At the r2SCAN level, Mg4ZnCd5Se8Te2 (Cm) (remark: doubtful: it includes the strain energy of another functional's geometry) shows a formation energy referenced to the R3m phases of Mg2Zn3Se4Te and Mg2Cd3Se4Te of 2.373 meV per atom.